First-principles data

InGaZnO4 in P2/m, #10, (O_{i}–Al_{Ga}) defect complex, Ga and Zn ordered in rows, charge +1, spin 1/2, about Cs symmetry, nucleus: O with 1 Zn at 2.00 Å and 3 In at 2.15 to 2.18 Å, 3.77 Å from the atom with the most spin, mean of 2 alike by DFT-HSE06 → smallest-magnitude principal value of the ¹⁷O hyperfine tensor -0.42 MHz, oxygen-17 hyperfine interaction tensor eigenvalue with the middle absolute value -0.51 MHz, ¹⁷O principal hyperfine coupling constant (largest in magnitude) -15.0 MHz, core spin-polarisation contribution to A_iso(¹⁷O) 4.00 MHz
SiF4 adsorbate on a clean TiSi2(001) substrate (C54 phase), molecularly adsorbed at 0.64 per nm² by rev-vdW-DF2 (remark: the thin slab distorts; the surface is metastable, as it has a lower form; a bond of the surface opens) → shortest bond from adsorbate F to surface Ti 2.02 Å
Si0.5Ge0.5(100)-(2×1) slab whose dimer atoms each carry one H, reaction Si-H* + SiMe3(NMe2) → Si-SiMe3* + HNMe2 (ligand exchange on a hydrogen-ended surface), A = 1.22 nm² per surface cell by rev-vdW-DF2//r²SCAN+rVV10 (remark: not checked against measurements; one random arrangement of the alloy) → activation energy from the adsorbed state 1.13 eV, ΔE‡ measured from the infinitely separated reactants 0.69 eV, activation energy of the reverse reaction starting from the adsorbed products 0.94 eV, energetic span δE, max(E_j − E_i) with state j after state i, desorption included 1.13 eV
CoSi2 in Fm-3m, fluorite-type structure, in tension along [111], other stresses relaxed by DFT-r2SCAN (remark: the structure may change to another form before the highest stress) → lateral strain ε_lat normal to the plane containing the load axis and [1-10] at 22.5% longitudinal tensile strain -5.0 %
hydroxylated (101) surface of α-cristobalite SiO2, 4.9 OH nm⁻², all single silanols, reaction O-Hf(NEtMe)3* + AcOH → O-Hf(NEtMe)2(OAc)* + HNEtMe (co-reactant's ligand exchange; following O-H* + Hf(NEtMe)4 → O-Hf(NEtMe)3* + HNEtMe; the grafted Hf is bonded to one O and one OH of the surface), A = 1.63 nm² per surface cell by RPBE//r²SCAN+rVV10 (remark: not checked against measurements; includes a rearrangement after desorption; other bonds change too) → product desorption energy -1.13 eV
CaAuAl in Pnma, #62, structure optimized with r2SCAN, axes chosen so that c > a > b by PBEsol + Boltzmann transport with a constant relaxation time (remark: the same calculation in r2SCAN missed its lab check on Hall coefficients for a constant mean free path) → weak-field ordinary Hall coefficient at 295 K with the magnetic field along the a axis 2.86 ×10⁻¹⁰ m³/C, ordinary low-field Hall coefficient R_H for B ∥ b at 295 K (negative for electrons) -2.12 ×10⁻¹⁰ m³/C, weak-field ordinary Hall constant at 295 K for a c-axis field (positive if hole-like) 2.84 ×10⁻¹⁰ m³/C, ordinary Hall effect (OHE) coefficient averaged over orientations at 295 K (weak field, negative for electrons) 1.19 ×10⁻¹⁰ m³/C
ZnTe in F-43m, #216, point defect Si_{Zn} by r²SCAN+rVV10 with HSE06 band edges (remark: a charge may not be stable; such peaks were too low in GaN) → luminescence band maximum for radiative capture of an electron by the defect with charge +1 0.84 eV
OsAl in Pm-3m, #221, point defect C_{i}, most favorable position, C surrounded by 2 Al and 4 Os atoms by DFT-r2SCAN → minimum C-Al distance 1.92 Å, minimum C-Os distance 2.06 Å, distance from C to the nearest ideal Al lattice site 1.50 Å
Si(110) with a monolayer of H (one on each outermost Si atom), etch step (*Si)(*SiH)2SiH + CF3(g) → (*Si)(*SiH)2Si• + CHF3(g) (CF3• taking H), simulation cell of 1.25 nm² by r²SCAN+rVV10 (remark: its k-points omit Γ, so the gap may be too wide) → E_LUMO of the reacted slab (E_vac = 0, any gas product removed) -3.87 eV
Y/Nb-codoped ZrO2 in the antipolar Pbca phase, 6.25 cation% Y and 6.25 cation% Nb, 0% biaxial strain relative to the polar phase's (001) plane, lowest-energy orientation for this phase, one Zr28Y2Nb2O64 SQS cell by HSE06 on r²SCAN+rVV10 geometries (remark: not checked against measurements) → energy relative to the polar orthorhombic Pca2_1 film -4.4 meV per formula unit
gaseous BEtCl2, name: dichloro(ethyl)borane by ωB97X-D3(BJ) → net atomic charge of boron in the Hirshfeld scheme 0.17 e, q_Hirshfeld(Et) -0.05 e, Hirshfeld charge on each Cl atom -0.05 e
amorphous In-Zn oxide (In:Zn = 1:1), O atom (neighbours Zn at 1.96 Å (which has 5 O), Zn at 1.97 Å (4 O), Zn at 2.04 Å (4 O), In at 2.17 Å (6 O)), defect-free, quenched sample 2, 1 eV broadening, energy scale calibrated to ZnO's measured peak by r²SCAN with a full core hole (remark: such values missed their lab check; a learned potential made the glass) → O K-edge absorption threshold (taken at a cross-section of 0.25 Mb) 532.00 eV, O K-edge XAS intensity-weighted average energy (IWAE, 528–548 eV) 538.62 eV, O K-edge XAS peak position (1st of 3 peaks) 534.8 eV, E_peak (O K-edge XAS, 2nd of 3 peaks) 538.9 eV, O K-edge absorption peak energy (3rd of 3 peaks) 545.5 eV
reaction Al(N(CH3)2)(acac)* → Al(N(CH3)2)* + acac* on Al-terminated θ-CuAl2(001), acac: acetylacetonate by optB88-vdW//rev-vdW-DF2 (remark: the same calculation in rev-vdW-DF2 missed its lab check; DFT didn't follow the whole path) → energy barrier for the surface reaction from the adsorbed initial state 0.97 eV
single Pt-for-W substitution in the uppermost atomic plane of W(100) by RPBE on rescaled rev-vdW-DF2 geometries (remark: the same calculation in rev-vdW-DF2 missed its lab check on pure metals) → Pt_W defect formation energy with chemical potentials from solid Pt and solid W -1.53 eV, segregation energy relative to the equivalent site 4.6 Å below the surface (negative if this site is favored) -2.31 eV
Hf3Ge2 in P4/mbm, #127, after r2SCAN structural relaxation by LAK → specific Sharvin conductance, (001) plane 0.501 ×10¹⁵ S/m², specific Sharvin conductance, (100) plane 0.427 ×10¹⁵ S/m², specific Sharvin conductance, (110) plane 0.400 ×10¹⁵ S/m², specific Sharvin conductance, (101) plane 0.501 ×10¹⁵ S/m², specific Sharvin conductance, (111) plane 0.489 ×10¹⁵ S/m²
GaN in P63mc, #186, hexagonal wurtzite by RPBE → cell parameter a 3.245 Å, c-axis length 5.286 Å